First-principles data

With r2SCAN, we obtain for the 14 O atoms (those within 4 Å of the defect) at an O vacancy holding one H (charge -1; as H on metal; the missing O was bonded to 2 In and 1 Zn; nearest metals In at 2.0 Å, In at 2.1 Å, Zn at 2.7 Å, Zn at 3.5 Å and In at 3.6 Å) in amorphous InGaZnO4 of low density (5.53 g/cm³) (remark: not checked against measurements; a learned potential made the glass; it may ionize in a larger cell; metals trap two of the electrons, and in HSE06 such forms are almost never as stable as charge +1; without the cell's charged background, about 0.2 eV higher per unit of positive charge) a mean O 1s ΔBE (initial state, same atoms, defective minus defect-free) of 0.04 eV.